DFT results

P42/mnm GeO2(100) on Fm-3m PbTe(100)
functional: r2SCAN+rVV10 with HSE06 band edges
valence band offset (film relative to the substrate): -4.49 eV
conduction band offset (film relative to the substrate): -1.13 eV